crystal	case	method	remark	result
β-silicon carbide	vanadium on the Si site, q = +1	GGA-PBEsol	from a small supercell, whose images affect the defect strongly	V-C bond length (4 nearest C atoms) 1.92 Å; longitudinal force constant ΦL(V–C) for the 4 C atoms nearest to V 12.9 eV/Å²
the gas-phase dissociation MoPhF5⁺ (rearranged) → MoF5⁺ + Ph	-	ωB97M-V//ωB97X-D3(BJ)	not checked against measurements	reaction energy for dissociation at 0 K 3.66 eV
amorphous form of InGaZnO4	O atom (bonded to 2 In and 2 Ga; 2.66 Å from the defect) at interstitial H (charge -1; as H on metal; nearest metals Ga at 1.8 Å, In at 2.0 Å, Ga at 2.9 Å, In at 2.9 Å and In at 3.0 Å)	r²SCAN	not checked against measurements; a learned potential made the glass; usually not the lowest form at this charge; without the cell's charged background, about 0.2 eV higher per unit of positive charge; with the core hole its sign may differ	initial-state O 1s core-level shift (CLS) from the mean O binding energy in the defect-free film 0.01 eV; O 1s BE shift (initial state only, same atom, defective minus pristine) 0.03 eV
180-degree domain wall lying in the (100) plane of tetragonal Pb0.667Sr0.333TiO3	180-site random alloy, single realization	PBEsol on r2SCAN+rVV10 geometries	not checked against measurements; its three steps pass no Sr	average activation energy per unit wall area for moving a flat domain wall by one step 26 mJ/m²